Calculated properties

hexagonal CsNaS in No. 194 | LDA | CBM effective mass 0.28 m0
monoclinic SSc2SeTe in No. 10 | MVS | CBM effective mass 0.44 m0
monoclinic GeMg4SSe4 in No. 8 | PBEsol (remark: doubtful) | CBM effective mass 0.36 m0
rhombohedral InS2Sc in No. 166 | WC | CBM effective mass 0.89 m0
tetragonal GeLi2S4Sn in No. 121 | OFR2 (remark: doubtful) | CBM effective mass 0.30 m0
tetragonal As2ClLuO4 in No. 123 | PBEsol+D3 | CBM effective mass 0.25 m0
NaAsSe2 in R-3m | vdW-DF-cx | CBM effective mass 0.14 m0
rhombohedral Br6HfLi2 in No. 148 | PBEsol+U+D3(BJ) (remark: doubtful) | CBM effective mass 2.09 m0
triclinic Cd2Mg2S3Se in No. 1 | r2SCAN | CBM effective mass 0.21 m0
trigonal GeS3Se7Zr4 in No. 156 | HSE06+D3(BJ) (remark: doubtful: the gap is so narrow that the bands may be inverted) | CBM effective mass 0.42 m0
MgNiO2 in Pmmm | TASK | CBM effective mass 1.26 m0
trigonal BiF4Se4Y3 in No. 156 | r2SCAN+rVV10+SOC | CBM effective mass 0.47 m0
monoclinic Ge3N8Si2Sn in No. 6 | LDA | CBM effective mass 0.35 m0
In3GaAl2P2As4 in P1 | PBEsol | CBM effective mass 0.06 m0
tetragonal BaLi2Te2 in No. 139 | rSCAN (remark: doubtful) | CBM effective mass 0.43 m0
rhombohedral As2BaGa2O7 in No. 155 | r2SCAN | CBM effective mass 1.76 m0